Simulation summary

| Compound | Symmetry | Method | Formation enthalpy [eV atom⁻¹] |
|---|---|---|---|
| La5As4Bi | I4/mmm | DFT (PBEsol) | -1.4 |
| Fe3CoPt4 | P4/mmm | DFT (PBEsol) | -0.2 |